First-principles data

NiMg3 [Pnma, no. 62] by r²SCAN => reflectance (450 nm) 73 %, reflectance (550 nm) 72 %, reflectance (633 nm) 69 %, reflectance (650 nm) 69 %
HfGeSe [P4/nmm, no. 129] by r²SCAN => reflectance (450 nm) 43 %, reflectance (550 nm) 42 %, reflectance (633 nm) 39 %, reflectance (650 nm) 40 %
ZnCuPtHf [F-43m, no. 216] by r²SCAN => reflectance (450 nm) 35 %, reflectance (550 nm) 36 %, reflectance (633 nm) 59 %, reflectance (650 nm) 61 %
InAu2Y3 [P4/mmm, no. 123] by r²SCAN => reflectance (450 nm) 48 %, reflectance (550 nm) 48 %, reflectance (633 nm) 51 %, reflectance (650 nm) 52 %
AlCu2Ba2 [Immm, no. 71] by r²SCAN => reflectance (450 nm) 47 %, reflectance (550 nm) 58 %, reflectance (633 nm) 58 %, reflectance (650 nm) 58 %
Os7Er4Ge6 [Im-3m, no. 229] by r²SCAN => reflectance (450 nm) 43 %, reflectance (550 nm) 46 %, reflectance (633 nm) 46 %, reflectance (650 nm) 49 %
SrPtAl [Pnma] by r²SCAN => reflectance (450 nm) 54 %, reflectance (550 nm) 50 %, reflectance (633 nm) 51 %, reflectance (650 nm) 53 %
V4C [I4_1/amd, no. 141] by r²SCAN => reflectance (450 nm) 58 %, reflectance (550 nm) 56 %, reflectance (633 nm) 58 %, reflectance (650 nm) 59 %
Pd8Fe [I4/mmm, no. 139] by r²SCAN => reflectance (450 nm) 67 %, reflectance (550 nm) 71 %, reflectance (633 nm) 73 %, reflectance (650 nm) 74 %
silver indium selenide [R3m, no. 160] by r2SCAN+rVV10 => reflectance (450 nm) 25 %, reflectance (550 nm) 24 %, reflectance (633 nm) 25 %, reflectance (650 nm) 24 %
PtRhNi2W [P2_1/m, no. 11] by r²SCAN => reflectance (450 nm) 63 %, reflectance (550 nm) 62 %, reflectance (633 nm) 62 %, reflectance (650 nm) 62 %
ZrRhIn [P-62m] by r²SCAN => reflectance (450 nm) 53 %, reflectance (550 nm) 54 %, reflectance (633 nm) 53 %, reflectance (650 nm) 53 %
V3Mo2B6 [Cmmm] by r²SCAN => reflectance (450 nm) 47 %, reflectance (550 nm) 50 %, reflectance (633 nm) 55 %, reflectance (650 nm) 55 %
CaPt2AlGe [P4/nmm] by r²SCAN => reflectance (450 nm) 42 %, reflectance (550 nm) 62 %, reflectance (633 nm) 67 %, reflectance (650 nm) 67 %
Ti4Rh3Ir [P4/mmm] by r²SCAN => reflectance (450 nm) 51 %, reflectance (550 nm) 50 %, reflectance (633 nm) 53 %, reflectance (650 nm) 54 %
Ir2WV [Cmmm, no. 65] by r²SCAN => reflectance (450 nm) 60 %, reflectance (550 nm) 60 %, reflectance (633 nm) 56 %, reflectance (650 nm) 55 %